Computed values

Calculations on Pb3SSeTe(100) surface in #107 (d_slab = 8.7 Å) with DFT-PBE (remark: doubtful: it includes the strain energy of another functional's geometry) yield a surface energy of 0.13 J/m².
Calculations on In2CS(11-20) surface in #160 (d_slab = 3.8 Å) with PET-OMAD-S (machine-learned potential) yield a surface energy of 0.73 J/m².
With DFT-PBE, we obtain for Ag2Ni3Sn2(001) surface in #12 (d_slab = 15.2 Å) a surface energy of 0.99 J/m².
With DFT (LDA), we obtain for a (10-10)-oriented surface of Ni2P (dinickel phosphide) in #189 (d_slab = 20.1 Å) (remark: doubtful: it includes the strain energy of another functional's geometry) a surface energy of 1.68 J/m².
Calculations on a (001)-oriented surface of YP (yttrium monophosphide) in #225 (d_slab = 16.8 Å) with DFT-PBE (remark: doubtful: it includes the strain energy of another functional's geometry) yield a surface energy of 0.73 J/m².
With SevenNet-l3i5 (machine-learned potential), we obtain for TaSiC2(11-20) surface in #156 (d_slab = 8.0 Å) a surface energy of 1.66 J/m².
Calculations on chalcopyrite BeSnAs2(110) surface (d_slab = 11.9 Å) with DFT-r2SCAN yield a surface energy of 0.84 J/m².
Calculations on L12 Fe3Ni(111) surface in #221 (d_slab = 4.0 Å) with DFT (LDA) (remark: doubtful: it includes the strain energy of another functional's geometry) yield a surface energy of 2.91 J/m².
With SevenNet-l3i5 (machine-learned potential), we obtain for RbScO2(11-20) surface in #194 (d_slab = 8.2 Å) a surface energy of 0.58 J/m².
Calculations on the (11-20) surface of CrMnTe2 in P-3m1 (6.1 Å film) with DFT-PBEsol yield a surface energy of 0.73 J/m².
With DFT-PBEsol, we obtain for MgSb2(010) surface in #11 (d_slab = 10.1 Å) a surface energy of 0.49 J/m².
With DFT-PBE, we obtain for ordered Zr0.5Ti0.5Si(100) surface in #31 (d_slab = 7.5 Å) a surface energy of 1.82 J/m².